β-silicon carbide, Ir substitutional on Si, 3C polytype, charge 0, spin 1/2, about Cs symmetry, nucleus: C with 3 Si at 1.87 to 1.91 Å and 1 Ir at 2.00 Å, 2.0 Å from the atom with the most spin by HSE06 (remark: probably depends on the cell's size) -> carbon-13 contact hyperfine coupling 0.97 MHz, anisotropic ¹³C HFC A_aniso (A∥ = A_iso + 2A_aniso) 5.87 MHz, Voronoi spin population of the atom 0.061 electrons, atomic s spin population ρ_s (PAW sphere) 0.001 electrons, N_p↑ − N_p↓ in the atom's PAW sphere 0.024 electrons
diamond (carbon), Mg substitutional paired with a Ge substitutional, charge -1, spin 1/2, about Cs symmetry, nucleus: C with 4 C at 1.52 to 1.55 Å, 4.27 Å from the atom with the most spin by HSE06 -> carbon-13 contact hyperfine coupling 20.0 MHz, anisotropic ¹³C HFC A_aniso (A∥ = A_iso + 2A_aniso) 1.21 MHz, Voronoi spin population of the atom 0.013 electrons, atomic s spin population ρ_s (PAW sphere) 0.003 electrons, N_p↑ − N_p↓ in the atom's PAW sphere 0.005 electrons